Calculated properties

Formula & Space group & Case & Functional & Remark & Electron affinity [eV] \\
\hline
Ga2Al3As2Sb3(11-20) & R3m & 6.3-Å-thick slab & TASK & - & 4.49 \\
In8Te2Se3S3 & - & sheet & LDA & doubtful & 4.47 \\
HgZn2S3(110) & P21 & 3.8-Å-thick slab & HSE & - & 3.30 \\
RbK4F5 & C2/m & (110) surface, 10.8 Å film & MS0 & - & 0.75 \\
SnSe3(100) & P21/m & 11.1-Å-thick slab & HSEsol & - & 4.51 \\
SrH2S2 & P-3m1 & free-standing 2D crystal, 2 monolayers & HSEsol & - & 1.17 \\
MgCdZnSe3(10-10) & P63mc & 3.6-Å-thick slab & r²SCAN & - & 3.26 \\
HfTiSnS6 & Cm & sheet, 2 layers & HSE06+D3(BJ) & doubtful & 5.55 \\
wurtsalt ZnZrN2(11-20) & P3m1 & 9.8-Å-thick slab & HISS & - & 1.42 \\
Pb3S2Br2 & C2/m & (001) surface, 7.6 Å film & MS-PBEl & - & 3.57 \\
ordered Cd0.5Hg0.5S(110) & I-42d & 8.3-Å-thick slab & GGA-PBEsol & - & 4.62 \\
BaMgS2 & - & (001)-oriented film, thickness ≈ 9 Å, indices referred to the ordered cell & GGA-PBEsol & - & 2.36 \\
strontium selenate(100) & Cmcm & 11.2-Å-thick slab & r2SCAN+D3(BJ)-ATM & - & 3.14 \\
yttrium selenide fluoride(11-20) & P63/mmc & 3.9-Å-thick slab & GGA-PBEsol & - & 5.03 \\
ordered As2S1.5Te1.5 & - & free-standing 2D crystal & HSE06@PBE & doubtful & 4.79 \\
TlInSe & - & (100)-oriented film, ca. 11 Å thick, in the ordered crystal's own setting, outermost Tl sites occupied by Cs & HSE & - & 1.63 \\
ordered Cd0.4Zn0.6Se(11-20) & R3m & 4.1-Å-thick slab & SOGGA & - & 3.59 \\
BaAgSbSe3(010) & P21/m & 4.2-Å-thick slab & GGA-PBEsol & - & 3.06 \\
Mg2Cd2STe3(010) & Cm & 4.4-Å-thick slab & TASK & - & 2.19 \\
CsHSe(010) & P21/m & 11.1-Å-thick slab & r2SCAN+SOC & - & 1.28 \\
Sr2Sb(100) & I4/mmm & 4.9-Å-thick slab & HSE03 & - & 2.14 \\
wolframite-type ScTaO4 & P2/c & (110) surface, 11.0 Å film & LDA & - & 3.35 \\
thallium(I) astatide(001) & Fm-3m & 7.0-Å-thick slab & r2SCAN+rVV10+SOC & - & 3.01 \\
ScOCl & Pmmn & sheet, 3 layers & rVV10 & - & 4.20 \\
MgZn2S2Se(100) & Imm2 & 11.7-Å-thick slab & r2SCAN+D3(BJ)-ATM & - & 3.28 \\
dirubidium oxide & - & (10-10)-oriented film, thickness ≈ 14 Å & HSE & - & 1.10 \\
CaHgO2(11-20) & R-3m & 7.1-Å-thick slab & HSE & - & 1.92 \\
Ti2Pt3S5Se5 & Cm & free-standing 2D crystal, 1L & r²SCAN & doubtful & 5.16 \\
uranyl metaborate & C2 & free-standing 2D crystal, 1L & r2SCAN+D4 & - & 5.35 \\
Sn2Ge3Se4Te(010) & Cm & 8.2-Å-thick slab & r²SCAN & - & 3.94 \\
BiSeBr & - & sheet & HSE & doubtful & 4.46 \\
CdHgZn2Te4(010) & Cm & 4.4-Å-thick slab & r²SCAN & - & 3.22 \\